formula	space group	system	theory	work function [eV]
ZnRu$_4$GeSi$_3$	Cmcm	(010) surface	r2SCAN	4.00